First-principles data

| Compound | Symmetry | Functional | Remark | Alloy formation enthalpy from the C2 parent compounds Zn₂Sn₂PSb₃ and Zn₂Sn₂PBi₃ [meV atom⁻¹] |
|---|---|---|---|---|
| Bi₂PSbSn₂Zn₂ | P1, No. 1 | LDA | doubtful: it includes the strain energy of another functional's geometry | -0.639 |